amorphous HfO2 on amorphous InGaZn4O7, model's 2 O atoms bonded to two Hf and one In in the amorphous HfO2 in a stack / PBEsol on HSE06 geometries (remark: atoms' shifts narrowly missed their lab check; one small model of the interface) / average initial-state oxygen 1s core-level binding energy shift with respect to the mean line position within the amorphous HfO$_2$: -0.12 eV / lowest initial-state shift ΔE$_B$ of the O 1s level relative to its mean in the interior of the amorphous HfO$_2$: -0.16 eV / highest O 1s core-level BE shift excluding final-state effects, referenced to the mean line inside the amorphous HfO$_2$: -0.08 eV
amorphous oxide of In and Ga in the atomic ratio 2:1, 16 O atoms (those within 4 Å of the defect) at an O vacancy holding one H (charge -1; as H on metal; the missing O was bonded to 2 In and 1 Ga; nearest metals Ga at 1.6 Å, In at 1.9 Å, In at 2.4 Å, In at 3.1 Å and Ga at 3.1 Å) / DFT (r2SCAN) (remark: not checked against measurements; a learned potential made the glass; metals trap two of the electrons, and in HSE06 such forms are almost never as stable as charge +1; without the cell's charged background, about 0.2 eV higher per unit of positive charge) / initial-state contribution to the mean oxygen 1s binding-energy shift from the same atoms in the absence of the defect: -0.07 eV
amorphous In-Ga-Zn-O (In:Ga:Zn = 1:2:1), 99 O atoms, defect-free, quenched sample 7 / DFT (r2SCAN) (remark: not checked against measurements; a learned potential made the glass) / average initial-state O 1s binding energy shift of the 10 atoms coordinated by 2 In, 1 Ga and 1 Zn relative to the overall O average: -0.02 eV / mean initial-state ΔE$_B$(O 1s) for the 13 sites with 1 In + 2 Ga coordination (zero at the mean of all O sites): -0.12 eV / average initial-state O 1s binding energy shift of the 5 atoms coordinated by 1 In, 2 Ga and 1 Zn relative to the overall O average: 0.34 eV / average initial-state O 1s binding energy shift of the 14 atoms coordinated by 1 In, 1 Ga and 1 Zn relative to the overall O average: -0.35 eV / average initial-state O 1s binding energy shift of the 3 atoms coordinated by 1 In, 1 Ga and 2 Zn relative to the overall O average: 0.17 eV
amorphous oxide of In and Ga in the atomic ratio 1:1, 11 O atoms (those within 4 Å of the defect) at an O vacancy holding one H (charge +1; as H on metal; the missing O was bonded to 1 In and 2 Ga; nearest metals Ga at 1.9 Å, Ga at 1.9 Å, In at 2.4 Å, In at 3.4 Å and Ga at 3.5 Å) / DFT (r2SCAN) (remark: not checked against measurements; a learned potential made the glass; without the cell's charged background, about 0.2 eV higher per unit of positive charge) / initial-state contribution to the mean oxygen 1s binding-energy shift from the same atoms in the absence of the defect: 0.23 eV
amorphous In-Zn oxide (In:Zn = 1:5), 13 O atoms (those within 4 Å of the defect) at an O vacancy holding one H (charge -1; as H on metal; the missing O was bonded to 1 In and 3 Zn; nearest metals Zn at 1.7 Å, Zn at 1.9 Å, In at 2.1 Å, Zn at 2.6 Å and Zn at 2.9 Å) / DFT (r2SCAN) (remark: not checked against measurements; a learned potential made the glass; it may ionize in a larger cell; metals trap two of the electrons, and in HSE06 such forms are almost never as stable as charge +1; without the cell's charged background, about 0.2 eV higher per unit of positive charge) / initial-state contribution to the mean oxygen 1s binding-energy shift from the same atoms in the absence of the defect: -0.14 eV
amorphous Ga-Zn oxide (Ga:Zn = 1:1), 11 O atoms (those within 4 Å of the defect) at an O vacancy holding one H (charge -1; as H on metal; the missing O was bonded to 1 Ga and 3 Zn; nearest metals Ga at 1.8 Å, Zn at 2.6 Å, Zn at 2.6 Å, Zn at 2.7 Å and Ga at 2.8 Å) / DFT (r2SCAN) (remark: not checked against measurements; a learned potential made the glass; metals trap two of the electrons; includes a lasting rearrangement of the glass; without the cell's charged background, about 0.2 eV higher per unit of positive charge) / initial-state contribution to the mean oxygen 1s binding-energy shift from the same atoms in the absence of the defect: 0.10 eV
amorphous oxide of In and Zn in the atomic ratio 5:1, 10 non-hydroxyl O atoms (those within 4 Å of the defect) at interstitial H (charge -1; as a hydroxyl; nearest metals Zn at 2.5 Å, In at 2.7 Å, In at 2.9 Å, In at 2.9 Å and In at 3.1 Å) / DFT (r2SCAN) (remark: not checked against measurements; a learned potential made the glass; it may ionize in a larger cell; metals trap two of the electrons, and in HSE06 such forms are almost never as stable as charge +1; includes a lasting rearrangement of the glass; without the cell's charged background, about 0.2 eV higher per unit of positive charge) / initial-state contribution to the mean oxygen 1s binding-energy shift from the same atoms in the absence of the defect: -0.02 eV
amorphous In-Ga-Zn-O (In:Ga:Zn = 1:4:1), 13 O atoms (those within 4 Å of the defect) at an O vacancy (charge +2; the missing O was bonded to 3 Ga; nearest metals Ga at 1.6 Å, Ga at 2.3 Å, Ga at 3.0 Å, Ga at 3.2 Å and Ga at 3.3 Å) / DFT (r2SCAN) (remark: not checked against measurements; a learned potential made the glass; includes a lasting rearrangement of the glass; without the cell's charged background, about 0.2 eV higher per unit of positive charge) / initial-state contribution to the mean oxygen 1s binding-energy shift from the same atoms in the absence of the defect: 0.08 eV